{"compound": "cubic zinc sulfide", "system": "Hf-on-Zn substitution", "method": "DD-RSH-CAM", "r_min(Hf–S), charge state q = +2 [Å]": 2.39, "Hf off-site displacement, q = +2 [Å]": 0.06, "r_min(Hf–S), charge state q = +1 [Å]": 2.44, "Hf off-site displacement, q = +1 [Å]": 0.03, "r_min(Hf–S), charge state q = 0 [Å]": 2.45, "Hf off-site displacement, q = 0 [Å]": 0.03}